Computed values

crystal & symmetry & system & method & remark & result \\
\hline
surface-bound SiH$_{3}$SiH$_{2}$SiH$_{2}$ on IrSi (011) in the b < a < c axis setting, Si-terminated & - & - & r2SCAN+rVV10//rev-vdW-DF2 & the same calculation in rev-vdW-DF2 missed its lab check; an adsorbate has partly split; some starts fell apart, so it may be short-lived & formation energy relative to SiH$_{4}$(g) and H$_{2}$(g) -2.51 eV \\
Cl on O's site in amorphous Ga-Zn oxide (Ga:Zn = 1:1) & - & charge +1, as a chloride ion, with Cl bonded to Ga at 2.27 Å, Ga at 2.30 Å, Zn at 2.73 Å & DFT-r2SCAN & a learned potential made the glass & harmonic frequency of the defect's highest localized mode with the host clamped 307 cm-1; net charge on that Cl (Bader partitioning) -0.62 e \\
Σ19 (331)[1-10] symmetric tilt grain boundary in rock-salt ZrN & - & - & RPBE & not checked against measurements & GBE (grain boundary energy) 1.972 J/m^2 \\
OsLaGe$_{3}$ & No. 107 & r2SCAN structure & r2SCAN + Boltzmann transport with a constant mean free path & this method missed its lab check; the bands' parts of the mean Hall coefficient nearly cancel, so unequal scattering could change even its sign & ordinary low-field Hall coefficient R$_{H}$ for B ∥ a at 295 K (negative for electrons) 0.069 ×10⁻¹⁰ m³/C; ordinary Hall coefficient R$_{0}$ in the low-field limit (T = 295 K, H ∥ c, negative for electrons) 1.68 ×10⁻¹⁰ m³/C; ordinary Hall effect (OHE) coefficient averaged over orientations at 295 K (weak field, negative for electrons) 0.605 ×10⁻¹⁰ m³/C \\
gas-phase reaction In(nPr)Cl2 → InHCl2 + propene & - & - & transition-state theory on r2SCAN-D4//PBE0-D3(BJ) & not checked against measurements & log10 k$_{uni}$ (s⁻¹) in the high-pressure limit at 200 °C -7.3; log10 k$_{uni}$ (s⁻¹) in the high-pressure limit at 300 °C -3.7; log10 k$_{uni}$ (s⁻¹) in the high-pressure limit at 400 °C -1.2 \\
the reaction Rh(cyclo[CH2CH2CHCHCH2CHCHCH])(EtCp)* → Rh(EtCp)* + cyclo[CH2CH2CHCHCH2CHCHCH]* on Rh(211) & - & - & r2SCAN+rVV10//rev-vdW-DF2 & this method puts whole depositions too far uphill; the slab's lower magnetic state isn't used & reaction energy with each species adsorbed separately -1.05 eV \\
a-InGaZnO$_{4}$ functionalized with OH at 6.9 groups/nm² & - & surface Ga atom (bonded to 3 O, and to N of the adsorbate; 1.2 Å below the adsorbate-free surface's top heavy atom) beside the adsorbed product of the step O-Zr(NEtMe)3* + H2O → O-Zr(NEtMe)2(OH)* + HNEtMe (earlier: Zr(NEtMe)4 binds at O-H and loses NEtMe as HNEtMe), coverage 0.86 per nm² & r2SCAN ΔSCF on r2SCAN+rVV10 geometries & its lab check passed, but had no case like this; one small patch, and a learned potential made the glass; the surface is metastable, as it has a lower form; the product may have lower forms & E$_{B}$(Ga 2p3/2) − E$_{B}$(substrate Ga 2p3/2) 0.34 eV; initial-state component of the Ga 2p3/2 binding energy shift with respect to the substrate line 0.28 eV; final-state (screening) contribution to the Ga 2p3/2 binding energy shift from the substrate line 0.06 eV \\
uncovered (0001) face of ruthenium & - & I atom (bonded to H, and to Ru of the surface) of intact adsorbed HI, coverage 0.99 per nm² & r2SCAN ΔSCF on r2SCAN+rVV10 geometries & its lab check passed, but had no case like this; at best metastable, as a reacted form is lower & E$_{B}$(I 3d5/2) (E$_{F}$ = 0, calibrated to one experimental line) 620.73 eV \\
elementary step CH$_{2}$CN* → CHCN* + H* at the N/Ti-terminated (100) surface of TiN & - & - & harmonic transition-state theory on r2SCAN+rVV10//rev-vdW-DF2 & the same calculation in rev-vdW-DF2 missed its lab check on barriers & log10(k$_{f}$/s⁻¹) at 200 °C -5.1; log10(k$_{f}$/s⁻¹) at 300 °C -2.0; log10(k$_{f}$/s⁻¹) at 400 °C 0.2; 300 °C reverse rate constant per site at unit coverages, log10(k/s⁻¹) 6.5 \\
free pair of neutral boron and phosphorus atoms & - & lowest electronic state found, positive if the P end is positive & scalar-relativistic r2SCAN & - & net electric dipole at a pair distance of 1.3 Å -1.04 D; net electric dipole at a pair distance of 1.4 Å -1.04 D; net electric dipole at a pair distance of 1.5 Å 0.02 D \\
N_O defect in a-In-Ga-Zn-O with a cation ratio of In:Ga:Zn = 2:2:1 & - & at an O site originally bonded to Ga at 1.79 Å, In at 2.10 Å, In at 2.12 Å, Fermi level at the conduction band minimum, against ½N2 and ½O2 & DFT-r2SCAN & a learned potential made the glass; not checked against measurements, and a related check on crystals missed; one site in one model & ΔE$_{f}$ (charge +1) 6.04 eV; ΔE$_{f}$ (charge -1) 4.27 eV \\
rutile SnO$_{2}$ & No. 136 & Si at the Sn position, in its lowest form at each charge & DD-r2SCAN & not checked against measurements & V$_{rel}$ (q = +1, E$_{F}$ = VBM) -11.2 Å³; V$_{rel}$ (q = +1, E$_{F}$ = CBM) -2.6 Å³ \\